crystal  symmetry  theory  remark  average volume per atom [Å3/atom]
GdKO$_{2}$  R$\bar{3}$m  MACE-MPA-0 (machine-learned potential)  -  17.0
Zr$_{2}$HfCr$_{2}$S$_{8}$  C2/m  r²SCAN  doubtful  21.1